DFT results

A neutral Cu interstitial in NbTeBr3 (P2/c) (40-atom cell, from the pure elements) was studied in DFT-r2SCAN (remark: doubtful: it includes the strain energy of another functional's geometry), where its E_f equals 0.8 eV. The (100) surface of Pd3Ni7 (C2/m) (12.7 Å film) was studied in DFT-PBEsol, where its total magnetic moment per atom equals 0.6 Bohr magnetons per atom. In_{Cr} in tetragonal Cu4CrSe4 (I-42m) (sublattice concentration 1/4) was studied in DFT-r2SCAN, where its DOS within ~0.4 eV of E_F equals 0.389 states/eV per atom, its spin polarization ratio near the Fermi energy equals 58.13 %, its net magnetic moment of the simulation cell (spin only) equals 5.409 μB and its highest spin magnetic moment among all atomic sites equals 2.983 μB. Within PBEsol+D3(BJ), a neutral Te-on-Se antisite (site 1 of 5) in InGa7Te3Se5 (P3m1) (48-atom cell, from the pure elements) (remark: doubtful: it includes the strain energy of another functional's geometry) is found to have an E_f of 0.3 eV. Within DFT-r2SCAN, Va_{Sn}^{0} in monoclinic ZnAl2SnN4 (Pm) (supercell of 32 atoms) is found to have an avg. 1NN radial relaxation around the defect (+ outward, − inward) of 0.114 angstrom and a largest host-atom relaxation distance of 0.249 angstrom. Within DFT-PBEsol, monoclinic PtNiCu6 (C2/m) is found to have an elastic-constant Debye temperature T_D of 343.5 K. rhombohedral Rb4BeP2 (R-3m) was studied in sX-LDA, where its calculated energy gap equals 1.0 eV. In substituting for Ga (site 3 of 3) in Ga3AlNP3 (Pmm2) (1 in 12) was studied in DFT-r2SCAN, where its ΔE_sub equals 0.7 eV. Within PBE0-1/3, a neutral F vacancy (site 1 of 6) in BaRh2F12 (P-1) (30-atom cell) (remark: doubtful) is found to have a calculated largest spacing between adjacent energy levels near the Fermi level of 3.106 eV. Ti substituting for Ga in wurtzite GaP (P63mc) (1 in 18) was studied in r²SCAN+rVV10 (remark: doubtful: the run may have ended in a false, metastable or unconverged electronic or spin state), where its calculated energy gap between occupied and unoccupied states equals 0.000 eV. Within HSE12, the (110) surface of Fe4GaAl5 (P4/mmm) (6.2 Å film) is found to have a calculated energy gap of 0.0 eV. In2AlGaS4 (C2) was studied in DFT-HSE06, where its volume equals 26 A^3/atom. NbWTi4Si2C8 (Pm) was studied in DFT-HSE06 (remark: doubtful: the cell and its end members may not have kept one structure), where its energy relative to the composition-weighted average of WTi2SiC4 and NbTi2SiC4 in their Pm forms equals -0.886 meV per atom. Pb_{Cu} in monoclinic Cu2HgSiS2Te2 (C2) (sublattice concentration 1/8) was studied in MS0 (remark: doubtful: it includes the strain energy of another functional's geometry), where its ΔE_sub equals 1.0 eV. Within DFT-PBEsol, Li substituting for Zn in HfIr2Zn (Fm-3m) (1 in 8) (remark: doubtful) is found to have a DOS within ~0.4 eV of E_F of 0.190 states/eV per atom. trigonal CsScMnBr6(11-20) surface (P312) (film thickness 10.2 Å) was studied in DFT-HSE06, where its mean distance to the closest neighbouring atom equals 2.686 angstrom, its slab thickness between the outermost nuclei equals 10.87 angstrom and its shortest interatomic distance d_min equals 2.454 angstrom.